DFT results

At the HISS level, a neutral tellurium-on-chromium antisite defect (Te_{Cr}) in rhombohedral CrCsTe2 in R3m (calculated in a cell of 28 atoms) shows a calculated largest energy gap near the Fermi level of 0.896 eV, a calculated HOMO-LUMO gap of 0.000 eV, a net spin magnetization integrated over the cell of 19 μ_B and a maximum local spin moment of 3.665 μ_B.

At the r2SCAN-L level, silver incorporated on the copper sublattice (Ag_{Cu}) in cubic AlCu2Ti in Fm-3m (1/16 substitution) shows a near-Fermi-level density of states (DOS, window half-width ≈ 0.4 eV) of 0.450 states/eV per atom.

According to r²SCAN, monoclinic Cu4Au8Ba in C2/m (remark: doubtful) has a near-Fermi-level density of states (DOS, window half-width ≈ 0.4 eV) of 0.242 states/eV per atom.

At the r2SCAN+SOC level, CsCl-type AuSc(110) surface (d_slab = 14.2 Å) shows an E_vac − EF of 3.70 eV.

At the LDA level, tetragonal Ga4GeSb2Te(100) surface in I-42m (d_slab = 15.1 Å) (remark: doubtful: it includes the strain energy of another functional's geometry) shows a surface energy per unit area of 0.89 J/m².

At the MACE-MPA-0+D3(BJ) (machine-learned potential) level, the (100) surface of AgPb2ClBr4 in C2/m (5.9 Å film) shows a surface energy per unit area of 0.41 J/m².

According to HSE, Ta2MoCo9 in P4/mmm has a near-Fermi-level density of states (DOS, window half-width ≈ 0.4 eV) of 0.482 states/eV per atom.

At the HSE level, La2Pd3InSi4 in P-4m2 shows a near-Fermi-level density of states (DOS, window half-width ≈ 0.4 eV) of 0.281 states/eV per atom.

According to BEEF-vdW, a neutral Na interstitial in NaAgCl6 in P-1 (32-atom cell, from the pure elements) (remark: doubtful: it includes the strain energy of another functional's geometry) has a defect formation enthalpy ΔHf of -3.31 eV.

At the PET-MAD-S 1.6 (machine-learned potential) level, monoclinic CdAs2(010) surface in P21/c (d_slab = 8.0 Å) shows a surface energy per unit area of 0.48 J/m².

According to PBEsol+U, a two-dimensional structure of tetragonal WFeO4Cl in P4/nmm (number of layers: 2) (remark: not the ground state) has an ionization potential of 8.23 eV.

At the HSE level, hexagonal GaZr4PN2(11-20) surface in P-6m2 (d_slab = 5.0 Å) shows an E_vac − EF of 3.43 eV.

According to HSE, monoclinic HgBa2AsSb(010) surface in P21/m (d_slab = 14.1 Å) has an EA of 2.79 eV.

At the EAM (force field) level, tetragonal AlCu2Ni(100) surface in I4/mmm (d_slab = 3.5 Å) shows a surface energy per unit area of 1.52 J/m².

At the r²SCAN level, a neutral scandium-on-bismuth antisite defect (Sc_{Bi}) in hexagonal BiSnSc4N2 in P-6m2 (32 atoms per supercell, pure elements as reference) shows a defect formation enthalpy ΔHf of 0.71 eV.

According to r²SCAN, Nb2Rh2AsP in P21/m has a vt (polycrystal) of 2.969 km/s and a θD^el of 403.9 K.